Computed values

dissociation of gaseous RhCl(NH$_2$)⁻ into RhCl⁻ and NH$_2$ by ωB97M-V//ωB97X-D3(BJ) (remark: not checked against measurements; spin-contaminated) → 0 K dissociation energy 3.27 eV
Rh(C$_2$H$_5$)Cl$_2$ adsorbate on Rh(111) by rev-vdW-DF2 → shortest bond between an Rh atom of the adsorbate and an Rh atom of the surface 2.52 angstrom, closest Cl(ads)–Rh(surf) contact 2.37 angstrom, longest rhodium-carbon bond length in the adsorbate 2.38 angstrom, intramolecular C–C bond length of the adsorbed species 1.50 angstrom, d_Rh–H of the adsorbed species 1.94 angstrom, d_C–H of the adsorbed species 1.16 angstrom
the 180° domain wall on (010) in polar orthorhombic (Pca21) HfO2, with the tetragonal pattern kept and the polar layers shifted by half a cell, at -1% biaxial strain across the polar axis by r²SCAN+rVV10 (remark: not checked against measurements) → theoretical band-gap energy (of a single domain, on the supercell's k-mesh) 4.99 eV, theoretical band-gap energy (with the walls, on the supercell's k-mesh) 4.92 eV, VBM shift relative to a single domain 0.07 eV, conduction band minimum relative to that of a single domain 0.00 eV
Y/Nb co-substituted Pca2₁ HfO$_2$ (Y on 12.5% of cation sites, Nb on 12.5% of cation sites), stress-free, one quasi-random Hf24Y4Nb4O64 cell, single domain, axis 1 the long one and 3 along the polarization as counted from fluorite by DFT-LDA (remark: not checked against measurements) → C11 392 GPa, C22 395 GPa, C33 372 GPa, C23 134 GPa, C13 124 GPa, C12 160 GPa
gaseous CFClBr2, name: dibromochlorofluoromethane by r²SCAN-D4//ωB97X-D3(BJ) (remark: not checked against measurements) → AIE (cation rearranges) 10.10 eV, vertical electron affinity (VEA) 0.42 eV, adiabatic electron affinity E$_{ea}$ 1.59 eV, vertical detachment energy of the anion 2.86 eV
vanadium trialuminide (Al$_3$V) [I4/mmm], Va$_\text{Al}$ defect, the 2b Al site, D022 structure by PBEsol + dilute-defect thermodynamics (remark: not checked against measurements) → effective defect formation energy in the stoichiometric compound at low temperature 1.72 eV
(112)[1-10] symmetrical tilt grain boundary in C11b MoSi$_2$ by DFT (PBEsol) (remark: not checked against measurements) → work of separation per unit area 3.83 J m-2
wet-etch step in which aqueous F⁻ breaks the Zr-N bond of Zr(OH)$_3$-NH$_2$ (a surface cluster model of surface-oxidized zirconium nitride), 3 further explicit waters, etchant at 1 mol/L, a path on which the metal first binds the new group by ωB97M-V/C-PCM//B3LYP-D4 (remark: this method missed its lab check; the change with temperature is unreliable; the metal has fewer neighbors than in many solids, so may react far more easily than its film; the metal may hold too few waters; ωB97M-V's barriers on metals are below measured ones) → log10(k$_{Eyring}$/s⁻¹) per bond at 80 °C with 1 mol/L etchant 5.6
unsupported (100) nanosheet comprising 6 cationic layers of antipolar Pbca-ZrO$_2$, indexed on a 10.1 × 5.3 × 5.1 Å cell, with 1 × (O added as a peroxide) on each face per 27 Å² cell by LDA on r²SCAN+rVV10 geometries (remark: not checked against measurements) → surface energy σ (mean of both faces, relative to the crystal and free O2 at 0 K) 1.95 J m-2, formation energy relative to monoclinic P21/c bulk and gas-phase O$_2$ at 0 K 567.8 meV per cation, polymorph energy of the bulk from which the slab was cut, measured from the monoclinic (P21/c) bulk 26.4 meV per cation, reaction energy per O added to the bare film as a peroxide from O$_2$ (negative if favourable) -0.007 eV, unsigned vacuum potential jump ΔV$_{vac}$ between opposite faces 0.00 eV
Ni at the Σ7(321)[-111] symmetric tilt GB in bcc W, 1.06 solute atoms per nm² by r2SCAN meta-GGA (remark: this method missed its lab check) → segregation energy at the most favorable segregation site, referenced to the lowest-energy bulk W site (negative means segregation is favorable) -1.43 eV
hydrogen-covered silicon (001) 2×1 surface, reaction Cl(g) + H* → HCl(g) (abstraction by a radical) at a surface Ge atom next to Ge, 2.36 nm² cell by HSE06-D3(BJ)//r²SCAN+rVV10 with a CCSD(T) cluster correction (remark: r2SCAN+rVV10 missed its lab check on barriers; no saddle was found) → maximum uphill energy along the full pathway through desorption, from any state to any later one 0.18 eV
the gas-phase ion-pair formation e⁻ + SbCl2Br → SbClBr⁺ + Cl⁻ + e⁻ by B2GP-PLYP-D3(BJ)//ωB97X-D3(BJ) (remark: not checked against measurements) → E$_{th}$ (thermochemical, 0 K) 7.94 eV